Crystal  Symmetry  Method  Result
orthorhombic GaGeI  Cmcm  r2SCAN+rVV10  a-axis hole effective mass 0.059 m0; mh* along b 1.4 m0; mh* (∥ c) 1.8 m0
triclinic AcN2OTa  P1  DFT (r2SCAN)  average Ac Bader charge 2.17 e; average Ta Bader charge 2.67 e; average O Bader charge -1.42 e; average N Bader charge -1.71 e
Yb2Cu4As3  P-62m  DFT (r2SCAN)  absorptive part ε2 of the interband dielectric function averaged from 800 to 2500 nm 14
orthorhombic HfIr2Ti  Cmcm  DFT (r2SCAN)  perceptual lightness L* 77; a* value 0.00; b* (CIELAB color) 4; chroma C* 4
trigonal Cl6InPu2  P-31m  r2SCAN+rVV10  mean atomic volume 32.6 Å3/atom
graftonite-type trimanganese bis(orthophosphate)  -  r2SCAN+U  fully spin-polarised energy range at the top of the valence band 0.24 eV; fully spin-polarised energy range at the bottom of the conduction band 0.35 eV
triclinic AgF8LiTl2  P-1  DFT (r2SCAN)  shortest Li–F distance 1.82 Å; shortest Tl–F distance 2.15 Å; shortest Ag–F distance 2.35 Å
BaCu2Zn2  C2/c  DFT (r2SCAN)  perceptual lightness L* 80; a* value 3; b* (CIELAB color) 7; chroma C* 7
monoclinic NbRh2Sn2Ta  Pm  DFT (r2SCAN)  G-modulus 73.4 GPa; tensile modulus 193 GPa; lateral contraction ratio ν 0.32; density 10.2 g/cm³; K 175 GPa; Ranganathan–Ostoja-Starzewski anisotropy index 0.02
monoclinic Na3Nd2SbSe6  C2/m  r2SCAN+rVV10  mean atomic volume 26.4 Å3/atom
tetragonal AgCu2F8Tl  I422  DFT (r2SCAN)  E_form -1.79 eV/atom
tetragonal GeNiRhZn  I-4m2  DFT (r2SCAN)  n(Ni 3d) per atom summed over filled states 9.0; EF-referenced center of mass of the occupied Ni 3d partial DOS -2.14 eV; n(Rh 4d) per atom summed over filled states 8.6; EF-referenced center of mass of the occupied Rh 4d partial DOS -3.14 eV; n(Zn 3d) per atom summed over filled states 10; EF-referenced center of mass of the occupied Zn 3d partial DOS -7.95 eV
monoclinic AlBrCl4Sb2Te2  C2/c  r2SCAN+rVV10  principal EFG component Vzz at the Al site -0.88 ×10²¹ V/m²; Al quadrupolar asymmetry parameter ηQ 0.49; magnitude of the Al quadrupole coupling constant 3.11 MHz; position of the highest-frequency peak in the aluminum NQR spectrum 0.894 MHz
Li2YScPd2Sn2  P-4m2  DFT (r2SCAN)  E(VB) − E(VB−1) 0.22 eV
monoclinic Cl4CsLiZn  P2_1/m  r2SCAN+rVV10  magnitude of the Li quadrupole coupling constant 0.020 MHz; position of the highest-frequency peak in the lithium NQR spectrum 0.012 MHz; principal EFG component Vzz at the Zn site 2.64 ×10²¹ V/m²; Zn quadrupolar asymmetry parameter ηQ 0.59; magnitude of the Zn quadrupole coupling constant 7.79 MHz; position of the highest-frequency peak in the zinc NQR spectrum 2.20 MHz
monoclinic BrClOTl4  P2_1/m  r2SCAN+rVV10  principal EFG component Vzz at the O site -0.50 ×10²¹ V/m²; O quadrupolar asymmetry parameter ηQ 0.01; magnitude of the O quadrupole coupling constant 0.311 MHz; position of the highest-frequency peak in the oxygen NQR spectrum 0.093 MHz; principal EFG component Vzz at the Br site -5.37 ×10²¹ V/m²; Br quadrupolar asymmetry parameter ηQ 0.63
monoclinic BaH3N3NaO6P3  C2/m  DFT (r2SCAN)  convex hull distance ΔE_hull 0.0 meV per atom; E_coh per atom 4.84 eV/atom; density 3.27 g/cm³
monoclinic Br6Cu2MnNa  C2/c  r2SCAN+U+rVV10  computed energy band gap 0.00 eV
Sr2HgF6  Immm  DFT (r2SCAN)  B0 83 GPa
monoclinic GeLa6P2S3  C2/m  r2SCAN+rVV10  5d-projected local density of states at the Fermi level per eV per lanthanum atom 0.46; 4f-projected local density of states at the Fermi level per eV per lanthanum atom 0.071; 4s-projected local density of states at the Fermi level per eV per germanium atom 0.001; 4p-projected local density of states at the Fermi level per eV per germanium atom 0.18; 3p-projected local density of states at the Fermi level per eV per phosphorus atom 0.061; 3p-projected local density of states at the Fermi level per eV per sulfur atom 0.049
tetragonal Cl2CsF4Ta  P4_2/mcm  hybrid DFT (HSE06)  computed Eg (direct) 5.79 eV; computed band gap including spin-orbit coupling 5.64 eV; computed SOC-corrected minimum direct gap 5.70 eV
triclinic CaF7P  P-1  DFT (r2SCAN)  C44 31.0 GPa; C55 13.1 GPa; C66 17.8 GPa; C14 -1.5 GPa; C15 1.1 GPa; C16 -7.2 GPa
Ac2MgFeO6  C2/m  r2SCAN+U  spacing between the uppermost valence band and the next one of like spin 0.75 eV; energy distance to the opposite-spin VBM 0.69 eV
tetragonal GeRu2Ti  P4/mmm  DFT (r2SCAN)  plasma frequency ωp 1.25 eV; rms band velocity at the Fermi level 4.33 ×10⁵ m/s; resistivity–mean free path product (ρλ) 152 ×10⁻¹⁶ Ω m²; minimum plasma frequency 1.15 eV; maximum plasma energy ħω_p 1.30 eV; product of resistivity and electron mean free path along the most favourable axis 149 ×10⁻¹⁶ Ω m²
tetragonal AlCaGaSe4  P4/nbm  r2SCAN+rVV10  principal EFG component Vzz at the Ca site 0.81 ×10²¹ V/m²; Ca quadrupolar asymmetry parameter ηQ 0.00; magnitude of the Ca quadrupole coupling constant 0.800 MHz; position of the highest-frequency peak in the calcium NQR spectrum 0.171 MHz; principal EFG component Vzz at the Ga site -1.35 ×10²¹ V/m²; Ga quadrupolar asymmetry parameter ηQ 0.00
orthorhombic Br3InMg  Pnma  r2SCAN+rVV10  C44 12.1 GPa; C55 12.3 GPa; C66 18.3 GPa
rhombohedral PSbY2  R-3m  r2SCAN+rVV10  average Y Bader charge 1.79 e; average Sb Bader charge -1.66 e; average P Bader charge -1.91 e
rhombohedral AuBa6NPt2  R3  DFT (r2SCAN)  n(Ba 5p) per atom summed over filled states 6.0; EF-referenced center of mass of the occupied Ba 5p partial DOS -13.99 eV; n(Pt 5d) per atom summed over filled states 9.5; EF-referenced center of mass of the occupied Pt 5d partial DOS -2.85 eV; n(Au 5d) per atom summed over filled states 9.9; EF-referenced center of mass of the occupied Au 5d partial DOS -4.56 eV
AgAs2O6  C2/m  DFT (r2SCAN)  computed energy band gap 0.19 eV
SrZnS2  Pnma  r2SCAN with spin–orbit coupling  spin splitting ΔEVB 0.00 meV; linear-in-k valence-band spin-splitting parameter 0.00 eV Å; conduction-band spin splitting 0.00 meV; spin-splitting parameter α of the conduction band 0.00 eV Å
trigonal MnO6PaSc  P312  r2SCAN+U  spacing between the uppermost valence band and the next one of like spin 0.32 eV
tetragonal Ba2ClMnO7Si2  P4bm  r2SCAN+U  electron effective mass mn* (density of states) 4.4 m0; CB effective density of states at 300 K 2.3e+20 cm⁻³; spacing of the two lowest conduction bands in the spin channel of the CBM 0.00 eV; effective hole mass 4.0 m0; hole DOS mass mdh 12 m0; valence band effective density of states Nv at 300 K 1e+21 cm⁻³